First-principles data

1. Cu2AgNi in I-4m2, tetragonal, (100) face, t_film = 7.4 Å: DFT-PBEsol N(E) within ~0.2 eV of EF 0.624 states/eV per atom
2. body-centered tetragonal In, (001) face, t_film = 6.7 Å: r2SCAN+D3(BJ) (remark: doubtful) N(E) within ~0.2 eV of EF 0.409 states/eV per atom